DFT results

At the DFT-r2SCAN level, monoclinic In₂Sn₂Te₅ (space group Cm) shows an energy of formation of -0.29 eV per atom. At the r²SCAN+D3(BJ) level, CeHCl2 (space group P63/mmc) (remark: doubtful: the cell isn't fully relaxed) shows an energy of formation of -2.04 eV per atom. At the r²SCAN+SOC level, W2Ta2Si7Ge (space group I4mm) shows an energy of formation of -0.29 eV per atom. According to DFT-HSE06, triclinic ordered TaAs₁.₂₅P₀.₇₅ (space group P1) has an energy of formation of -0.68 eV per atom. At the DFT-r2SCAN level, orthorhombic ordered Cs₀.₅Rb₀.₅O (space group C222₁) shows an energy of formation of -1.12 eV per atom. At the TM level, orthorhombic RuNbTa (space group Fmmm) (remark: doubtful: it includes the strain energy of another functional's geometry) shows an energy of formation of -0.06 eV per atom. At the optB88-vdW level, tetragonal BiIr₂Zr₂Sb (space group P-4m2) shows an energy of formation of -0.69 eV per atom. According to DFT-r2SCAN, tetragonal NbCuAg₂Te₄ (space group P-42m) has an energy of formation of -0.33 eV per atom. According to DFT (LDA), SrCaMg4Al2Sn2 (space group Amm2) (remark: doubtful: it includes the strain energy of another functional's geometry) has an energy of formation of -0.33 eV per atom. According to DFT-r2SCAN, CaPdGa2Ge (space group I4mm) has an energy of formation of -0.64 eV per atom. According to DFT-HSE06, cubic InZr₃N (space group Pm-3m) has an energy of formation of -0.92 eV per atom. At the RPA@r²SCAN level, rhombohedral CrNa₃H₆ (space group R-3) shows an energy of formation of -0.22 eV per atom. At the rMS-RPBEl level, orthorhombic Sc₄As₃S (space group Cmmm) (remark: doubtful: it includes the strain energy of another functional's geometry) shows an energy of formation of -1.55 eV per atom. According to revTPSS, rhombohedral PdBaH₆ (space group R-3m) has an energy of formation of -0.21 eV per atom. At the DFT (LDA) level, orthorhombic Ag₂GeSeTe₂ (space group Cmc2₁) (remark: doubtful: it includes the strain energy of another functional's geometry) shows an energy of formation of 0.00 eV per atom. At the DFT-HSE06 level, orthorhombic HgPd₅ (space group Cmmm) shows an energy of formation of -0.20 eV per atom.